First-principles data

Ta₄NbRu (P4/mmm); DFT (r2SCAN); total DOS at the Fermi energy calculated with SOC: 0.71 per eV per atom; cohesion energy calculated with SO coupling: 7.30 eV/atom